* Sn2GeSeTe2(11-20) [No. 156], 4.3 Å thin film: WC CBM depth below vacuum 3.80 eV